Q: What does r2SCAN + T-matrix and Boltzmann transport give for C<sub>Be</sub> in wurtzite BeO (C shifted off its lattice site (interstitial-like, adjacent vacancy), net defect charge -4, no phonon scattering by carriers, direction-averaged) (remark: this method missed its lab check on dopants that give free carriers; the defect's scattering is probably a little low)?
A: The lattice thermal conductivity at 300 K (1e17 defects/cm³) is 352 W/(m K), the lattice thermal conductivity at 300 K (1e18 defects/cm³) is 340 W/(m K), the lattice thermal conductivity at 300 K (1e19 defects/cm³) is 255 W/(m K), the lattice thermal conductivity at 300 K (1e20 defects/cm³) is 92.6 W/(m K) and the lattice thermal conductivity at 300 K (1e21 defects/cm³) is 23.9 W/(m K).